Computed values

Within r²SCANh+SOC, Ag3LaGa2O6 (space group C2/m, No. 12) is found to have a computed minimum direct band gap of 2.129 eV.

Within GGA-PBEsol, NiCu4 (space group P42/m, No. 84) is found to have a volume of 11.1 Å3/atom.

Co2Pt2Ni3 (space group Cmmm) was studied in EAM (force field) (remark: without LO-TO splitting), where its ω_max(Γ) equals 339 1/cm.

Within r²SCAN+SOC, Ta2In2C (space group R-3m, No. 166) is found to have a volume of 17.4 Å3/atom.